bare Pt(111), O atom (in C5O5W; bonded to C; O-C 1.16 Å; one of 4 alike) of the adsorbed product of the step W(CO)6 → W(CO)5* + CO*, coverage 0.94 per nm²; r2SCAN+rVV10 (remark: the program warned about the relaxation's electronic state; the product may have lower forms); height above the adsorbate-free surface's top heavy atom 3.1 Å
SiO2(101) (α-cristobalite, single SiOH: 4.9 nm⁻²), C atom (bonded to 3 H and C; one of 6 alike) of intact adsorbed La(iPrCp)3, coverage 0.61 per nm²; r2SCAN+rVV10; height above the adsorbate-free surface's top heavy atom 5.9 Å
clean Si0.5Ge0.5(100)-p(2×2) with buckled dimers, Cl atom (bonded to Si; Cl-Si 2.11 Å; one of 4 alike) of intact adsorbed Si2Cl6, coverage 0.82 per nm²; r2SCAN+rVV10 (remark: one random arrangement of the alloy; at best metastable, as a reacted form is lower); height above the adsorbate-free surface's top heavy atom 1.6 Å
(111) surface of iridium with 25% of its fcc hollows occupied by oxygen in a 2×2 superstructure, O atom (in C3CoNO4; bonded to C; O-C 1.17 Å) of reacted Co(CO)3(NO) (split into C2CoNO3 (on Ir) and CO (on Ir and O)), coverage 0.98 per nm²; r2SCAN+rVV10 (remark: other products may be lower); height above the adsorbate-free surface's top heavy atom 1.7 Å
clean NiAl(110) slab, Cl atom (bonded to W, and to Al of the surface; Cl-W 2.73 Å, Cl-surface Al 2.26 Å; one of 2 alike) of intact adsorbed WCl6, coverage 1.08 per nm²; r2SCAN+rVV10 (remark: partly dissociated, with a bond stretched by over 18%; may be in another magnetic state; at best metastable, as a reacted form is lower); height above the adsorbate-free surface's top heavy atom 2.3 Å
amorphous HfO2 with 6.7 OH groups/nm², Cl atom (in Cl5W; bonded to W; Cl-W 2.34 Å) of reacted WCl6 (split into Cl5W (on Hf and O) and Cl (on Hf)), coverage 0.84 per nm²; r2SCAN+rVV10 (remark: one small patch, and a learned potential made the glass; other products may be lower); height above the adsorbate-free surface's top heavy atom 2.3 Å
bare β-Si3N4(0001), C atom (bonded to N and 3 C; C-N 1.51 Å, C-C 1.52 to 1.53 Å) of intact adsorbed SiH2(NHtBu)2, coverage 0.67 per nm²; r2SCAN+rVV10 (remark: the surface is metastable, as it has a lower form; partly dissociated, with a bond stretched by over 18%; at best metastable, as a reacted form is lower); height above the adsorbate-free surface's top heavy atom 2.5 Å
adsorbate-free Mo (110) facet, C atom (bonded to O and 2 C, and to Mo of the surface; C-O 1.40 Å, C-C 1.46 to 1.51 Å, C-surface Mo 2.22 Å; one of 2 alike) of intact adsorbed Ru(acac)3, coverage 0.65 per nm²; r2SCAN+rVV10 (remark: partly dissociated, with a bond stretched by over 18%; at best metastable, as a reacted form is lower); height above the adsorbate-free surface's top heavy atom 2.2 Å
adsorbate-free Cu (111) facet, F atom (bonded to S; F-S 1.69 Å; one of 2 alike) of intact adsorbed SF4, coverage 1.14 per nm²; r2SCAN+rVV10; height above the adsorbate-free surface's top heavy atom 2.4 Å
sphalerite-type ZnS(110) with one H2S for each top-layer Zn, one third of them dissociated into SH and H, Cl atom (in Cl4Hf; bonded to Hf; Cl-Hf 2.34 Å; one of 2 alike) of reacted HfCl4 (turned into Cl4H2HfS (with H2S from the slab, on S and Zn)), coverage 0.82 per nm²; r2SCAN+rVV10 (remark: the surface is metastable, as it has a lower form; other products may be lower); height above the adsorbate-free surface's top heavy atom 3.1 Å
adsorbate-free Al (111) facet, F atom (bonded to W; F-W 1.87 Å) of intact adsorbed WF6, coverage 0.91 per nm²; r2SCAN+rVV10 (remark: partly dissociated, with a bond stretched by over 18%; at best metastable, as a reacted form is lower); height above the adsorbate-free surface's top heavy atom 4.0 Å
hydroxylated hexagonal La2O3(0001) surface at a coverage of 10.0 OH nm⁻², Xe atom (no bond to the surface) of reacted XeF2 (split into Xe (with no bond to the surface) and 2 × F (on La)), coverage 0.83 per nm²; r2SCAN+rVV10 (remark: one of several forms of this termination; the surface is metastable, as it has a lower form; other products may be lower); height above the adsorbate-free surface's top heavy atom 2.3 Å